| crystal | space group | case | method | remark | result |
|---|---|---|---|---|---|
| gas-phase electron-impact dissociative ionization InHCl + e⁻ → H⁺ + InCl + 2e⁻ | - | - | r2SCAN-D4//ωB97X-D3(BJ) | not checked against measurements | thermochemical threshold E_th(0 K) 14.53 eV |
| the reaction TiCl3* → TiCl2* + Cl* on N/Ti-terminated TiN(100) | - | - | harmonic transition-state theory on optB88-vdW//rev-vdW-DF2 | the same calculation in rev-vdW-DF2 missed its lab check on barriers | log10 of the forward rate coefficient in s⁻¹ at 200 °C 3.3; log10 of the forward rate coefficient in s⁻¹ at 300 °C 4.9; log10 of the forward rate coefficient in s⁻¹ at 400 °C 6.0; lg(k_rev/s⁻¹) at 300 °C, site-normalised, unit coverages 8.9 |
| low-density amorphous InGaZnO4 (5.24 g/cm³) | - | Zn atom (bonded to 4 O; 3.61 Å from the defect) at interstitial H (charge -1; as a hydroxyl; nearest metals Zn at 2.6 Å, In at 2.7 Å, In at 2.7 Å, Ga at 3.0 Å and Ga at 3.3 Å) | LAK on r2SCAN geometries | such values missed their lab check; a learned potential made the glass; metals trap two of the electrons, and in HSE06 such forms are almost never as stable as charge +1; includes a lasting rearrangement of the glass | ⁶⁷Zn C_Q 18.2 MHz |
| gas-phase reaction Al(CH3CH(CH2)CH3)2I → Al(CH3CH(CH2)CH3)I + CH3CH(CH2)CH3 | - | - | a collision-limit estimate on r2SCAN-D4//PBE0-D3(BJ) with Lindemann falloff | not checked against measurements | log10(k_max / s⁻¹) at 300 °C in 100 Pa N2, with k_max an upper bound on the rate constant -5.9 |
| reaction CH3NCCH2* + O* → CH2CNCH2* + OH* on the Cu(111) surface | - | - | rev-vdW-DF2 | - | r(C···H) of the scissile bond in the transition structure 1.37 Å; H···O distance in the TS geometry (bond making) 1.26 Å; transition-state imaginary-mode wavenumber with immobile slab atoms, sign dropped 1475 cm-1; net Bader charge on the adsorbate in the activated complex -1.25 e; ZPVE correction to the forward barrier height -0.14 eV |
| atomic F adsorbed on bare θ-TaN(0001), ending in Ta | - | coverage 1.12 per nm² | r2SCAN+rVV10 | the surface is metastable, as it has a lower form | shortest F-Ta bond length between adsorbate and surface 2.17 Å |
| the gas-phase dissociative ionization e⁻ + ReI5 → ReI4 + I⁺ + 2 e⁻ | - | - | r2SCAN-D4//ωB97X-D3(BJ) | not checked against measurements; includes a large, rough spin-orbit shift | thermochemical threshold E_th(0 K) 11.92 eV |
| Al1 Lu1 Pd1 | P-62m, #189 | r2SCAN structure | PBEsol + Boltzmann transport with a constant relaxation time | the same calculation in r2SCAN missed its lab check on Hall coefficients for a constant mean free path; so anisotropic that a polycrystal's value can lie far from the mean | normal Hall coefficient at 295 K (low field along a, negative for n-type conduction) 2.69 ×10⁻¹⁰ m³/C; normal Hall coefficient at 295 K in a weak magnetic field parallel to c (negative for n-type conduction) 2.01 ×10⁻¹⁰ m³/C; ordinary Hall coefficient R_0 in the weak-field limit at 295 K, averaged over directions (negative for electron-like carriers) 2.46 ×10⁻¹⁰ m³/C |
| Ga2O3 in the amorphous state | - | O atom (neighbours Ga at 1.88 Å (which has 5 O), Ga at 1.89 Å (5 O), Ga at 1.91 Å (5 O)), defect-free, quenched sample 4, 1 eV broadening, energy scale calibrated to ZnO's measured peak | LAK with a full core hole on r2SCAN geometries | such values missed their lab check; a learned potential made the glass | O K-edge absorption onset at a cross section of 0.25 Mb 533.17 eV; normalized first moment of the O K-edge XAS spectrum over 528–548 eV 538.74 eV; energy position of peak 1 of 3 in the O K-edge X-ray absorption near-edge structure 534.7 eV; energy of the 2nd of 3 maxima in the oxygen K-edge X-ray absorption spectrum 538.5 eV; position of the 3rd of 3 oxygen K-edge X-ray absorption peaks 544.6 eV |
| missing oxygen atom near the interface of o-Hf0.5Zr0.5O2(100) on a-SiO2 | - | 0.6 Å into the amorphous SiO2 from interface 1, total charge +1, reaction: H in the O vacancy → the vacancy + H on a nearby anion | HSE06 + transition-state theory with a kT/h prefactor | one path at one site in one model; not checked against measurements | log10(k_forward [s⁻¹]), ZPE included, at 125 °C -16.3; log10(k_forward [s⁻¹]), ZPE included, at 400 °C -4.1; common logarithm of the zero-point-corrected back-reaction rate in s⁻¹ at 125 °C 8.4; common logarithm of the zero-point-corrected back-reaction rate in s⁻¹ at 400 °C 10.5 |
| Na5Sn2 | R-3m | r2SCAN structure | LAK + Boltzmann transport with a constant mean free path | the same calculation in r2SCAN missed its lab check | apparent carrier concentration from the magnitude of the mean Hall coefficient at 295 K 0.850 ×10²² cm⁻³; μ_H/λ at 295 K (mean free path λ in nm) 2.08 cm² V⁻¹ s⁻¹ |
| RuAl (ruthenium aluminide) | Pm-3m, #221 | zirconium-for-ruthenium substitution (Zr_Ru) | PBEsol + defect scattering theory | not checked against measurements; may not be converged with the cell's size | residual resistivity per atomic percent in the dilute limit 9.29 μΩ cm per at.% |
| amorphous Si3N4 with surface densities of 4.3 NH2 and 4.3 NH per nm² | - | reaction N-H* + Hf(NMe2)4 → N-Hf(NMe2)3* + HNMe2 (Hf(NMe2)4 = tetrakis(dimethylamido)hafnium) at a full inhibitor layer of HCOOH (bound by HCOOH + NH2* → CHO2* + NH3; 4.3 per nm²), 1.16 nm² cell, gas at 10 Pa | transition-state theory on ωB97M-V//r2SCAN+rVV10 | not checked against measurements; an unconfirmed saddle; its edge-sharing tetrahedra may be unusually reactive; one patch of a glass that a learned potential made; the slab has a lower form; with estimated vibrations | Arrhenius activation energy for reaction from the adsorbed state (250 °C) 0.71 eV; log10(k/s⁻¹) from the adsorbed state at 250 °C 6.3; log10 of the backward rate constant (s⁻¹) at 250 °C 5.9; log10 of the reactive sticking coefficient at 250 °C -4.9 |
| AsH3 adsorbed on Si(111), with one H on each top Si atom | - | coverage 0.87 per nm², intact | RPBE-D3//r2SCAN+rVV10 | not checked against measurements | adsorption energy (negative if bound) -0.15 eV |
| the aqueous conversion of [Sn(NO3)(H2O)3]⁺ (roughly square pyramidal, singlet, ligand bound by 2 O) to [Sn(NO3)(H2O)2]⁺ (pyramidal, with the ion at the apex, singlet, ligand bound by 2 O) | - | balanced by liquid water; ligand, in any protonation state: nitrate | LC-ωPBE-D3(BJ)/SMD//B3LYP-D4 with no outer waters | not checked against measurements | ΔG° at 25 °C 3.0 kJ mol⁻¹ |
| polar orthorhombic (Pca21) Hf0.5Zr0.5O2 with Mg on 3.12% of the cation sites and compensating vacancies on 1.56% of the O sites | - | (111) film at -3% biaxial strain, one quasi-random Zr16Hf15MgO63 cell | r2SCAN+rVV10 | - | unit-cell volume per cation site 32.43 Å³; mean displacement of the anions along the polar axis from the cubic fluorite positions 0.285 Å; in-plane film stress, averaged over the two in-plane directions (tensile > 0) -12.4 GPa |
| polar orthorhombic (Pca21) HfO2 with Ce on 25% of the cation sites | - | stress-free, one quasi-random Hf24Ce8O64 cell, uniform polarization reversal with oxygen crossing the cation planes, through Pbcm | DFT (LDA) | not checked against measurements | switching barrier E_b 152.9 meV per formula unit; energy of the switched state referenced to the as-built state, dopants staying on the same sites 2.1 meV per formula unit; half the switched polarization along c 78.4 μC cm⁻² |
| 6-atom palladium nucleus on α-cristobalite SiO2(101) bearing 4.9 single (non-geminal) silanols per nm² | - | lowest form found, unreacted with the surface | r2SCAN+rVV10 | this method missed its lab check; may include a change of the surface itself | −E_form per atom of the adsorbed cluster, relative to isolated adatoms (positive = stable) 1.04 eV; binding energy per atom relative to free atoms (positive = bound) 2.50 eV; dissociation energy into adsorbed 4-atom and 2-atom clusters 2.28 eV |
| bare C54-TiSi2(001) slab | - | reaction MoO2Cl2 → MoO2Cl* + Cl* at a full inhibitor layer of butanethiol (bound by BuSH → C4H9S* + H*; 5.1 per nm²), less one molecule per cell,, 1.57 nm² cell | r2SCAN+rVV10 | not checked against measurements; other bonds change too; the slab has a lower form | reaction energy before product desorption, relative to the separated reactants -2.47 eV |
| splitting of CHNH* into CH* and NH* on the TaSi2(10-12) surface with silicon as the outermost layer | - | - | optB88-vdW//rev-vdW-DF2 | the same calculation in rev-vdW-DF2 missed its lab check | forward activation barrier from the adsorbed reactant 0.51 eV |
| amorphous phase of In-Ga-Zn-O with 1:1:4 cation stoichiometry | - | O atom (of a hydroxyl; neighbours Zn at 2.03 Å (which has 4 O), Zn at 2.05 Å (4 O), Zn at 2.10 Å (4 O); H at 1.003 Å; 1.0 Å from the defect) at interstitial H (charge -1; as a hydroxyl; nearest metals Zn at 2.5 Å, Zn at 2.5 Å, Zn at 2.5 Å, Zn at 2.6 Å and Zn at 3.1 Å) | DFT-r2SCAN | not checked against measurements; a learned potential made the glass; metals trap two of the electrons, and in HSE06 such forms are almost never as stable as charge +1; without the cell's charged background, about 0.2 eV higher per unit of positive charge; with the core hole its sign may differ | initial-state contribution to the O 1s binding energy shift from the average over O atoms in the defect-free film 0.99 eV; O 1s binding energy shift in the initial-state approximation, relative to the same atom without the defect 1.35 eV |
| gaseous c-C4H8⁺ | - | doublet, cation of: cyclobutane | ωB97X-D3(BJ) | - | zero-point vibrational energy 2.906 eV |
| zinc-blende Ge0.5Si0.5 | - | chromium-for-germanium substitution (Cr_Ge), ordered model, neutral, 2 unpaired electrons, 1e20 defects/cm³ | PBEsol (partly with r2SCAN force constants) + T-matrix and Boltzmann transport | the same calculation in r2SCAN missed its lab check; leaves out scattering by the defect's spin or reorientation; from a small supercell, whose images affect the defect strongly; the real, disordered material conducts heat much less well | 300 K lattice thermal conductivity with phonon MFPs boundary-limited to 20 nm 7.25 W/mK; 300 K lattice thermal conductivity with phonon MFPs boundary-limited to 100 nm 14.7 W/mK; 300 K lattice thermal conductivity with phonon MFPs boundary-limited to 1000 nm 26.7 W/mK |
| TaN(001)/a-Al2O3/TaN(001) sandwich structure | - | interface 1 | DFT-PBEsol | one small model of the interface; the same calculation in HSE06 failed its lab check | barrier for electron emission from the metal Fermi level to the oxide conduction band edge 0.08 eV |